Simulation summary

Calculations on a lanthanum dopant on a tantalum site (La_Ta) in M-type yttrium tantalate (1 out of 8) with LDA yield a total magnetization of the cell of 2 μ_B and a largest local spin magnetic moment μ_spin of 0.412 μ_B.